First-principles data

trigonal Mg2ZnAs2 in P3m1
functional: r2SCAN+D3(BJ)
optical transition energy (median): 4.134 eV

tetragonal LaKF4 in P4/mmm
functional: HSE06+BSE
remark: doubtful
optical transition energy (median): 11.83 eV

LiNbO3-type zinc metagermanate
functional: DFT-r2SCAN
optical transition energy (median): 10.30 eV

ZnCdC2N4 in R-3m, 2 + 2 superlattice
functional: DFT-PBEsol
optical transition energy (median): 6.530 eV